Compound, Symmetry, Case, Method, Remark, Smallest-magnitude principal value of the ¹⁸¹Ta hyperfine coupling tensor [MHz], Principal ¹⁸¹Ta HFCC (second largest in magnitude) [MHz], ¹⁸¹Ta hyperfine tensor principal value of largest magnitude [MHz]
HfZrO4, Pc, "Ta on Hf's site next to interstitial H, polar orthorhombic phase, Hf and Zr in alternate (001) planes, charge +1, spin 1/2, about C1 symmetry, nucleus: Ta with 7 O at 2.01 to 2.31 Å, part of the defect and with the most spin", HSE06, "transition-metal guests' couplings missed their lab check; this charge is never the stable one; much of the isotropic part may be the PAW potential's error; the PAW potential made test molecules' isotropic parts too large; the orbital term is left out, and may be large; the isotropic part lacks core polarization; in a test radical the isotropic part was over 25% off the all-electron value", -362, -379, -589